rev-vdW-DF2 predicts that solid C19H46N3SbSi3 (SMILES CC(C)(C)[N]1[Sb]2[N](C(C)(C)C)[Si](C)(C)C([Si]1(C)C)[Si](C)(C)[N]2C(C)(C)C) (P21/c phase, molecular solid, 4 formula units in each primitive cell) has a d_avg(Sb–N) of 2.093 Å, a d_avg(Si–N) of 1.748 Å, a d_avg(Si–C) of 1.892 Å, a closest intermolecular H···H contact of 2.14 Å, a shortest intermolecular d(C···H) of 2.74 Å and a shortest intermolecular d(Si···H) of 3.50 Å.